CsInBr$_{3}$(10-10) slab (R-3, #148), 7.0 Å film; DFT (r2SCAN); CBM depth below vacuum 3.52 eV
Y$_{2}$InSn$_{2}$(100) slab (P4/mbm, #127), 3.9 Å film; DFT (LDA); work function 4.67 eV
B2NP (R3m); DFT-PBEsol (remark: doubtful: the gap is so narrow that the bands may be crossed or inverted); calculated band gap 0.02 eV
Ca$_{2}$MnV$_{2}$O$_{8}$ (C2/m, #12); PET-OMat-S (machine-learned potential); Hill-averaged shear modulus G$_{H}$ 49.80 GPa; E$_{Hill}$ 131.5 GPa; frequency of the highest optical mode at Γ in the computed cell 632.0 cm-1; mixing energy relative to Ca$_{2}$V$_{3}$O$_{8}$ and Ca$_{2}$Mn$_{3}$O$_{8}$ in the C2/m structure -10.20 meV atom⁻¹; Hill-averaged Poisson ratio 0.320; longitudinal wave velocity of the polycrystalline aggregate 7.045 km s⁻¹
La$_{7}$Bi$_{3}$N$_{2}$(100) slab (Cmmm, #65), 7.7 Å film; DFT (r2SCAN); calculated band gap 0.00 eV
Ti$_{4}$Ni$_{2}$P$_{3}$ (Amm2, #38); MACE-MPA-0 (machine-learned potential); bulk modulus B$_{0}$ 170 GPa
MgPb$_{3}$S$_{3}$Se (R3m, #160), neutral vacant Pb site (Va$_\text{Pb}$) (site 2 of 3), 32-atom cell, from the pure elements; hybrid DFT (HSE06) (remark: doubtful: it includes the strain energy of another functional's geometry); defect formation enthalpy ΔH$_{f}$ 2.56 eV
NbCr2Se6, neutral Se vacancy (next to 2 Cr and 1 Nb) in a sheet, 27-atom cell; mBEEF (remark: doubtful: the result may have an error that comes from the set-up or the analysis); work function 5.50 eV